Computed values

| crystal | symmetry | theory | magnetic moment per atom [μ_B/atom] |
|---|---|---|---|
| ZnFe2Se4 | Fd-3m | LDA | 0.30 |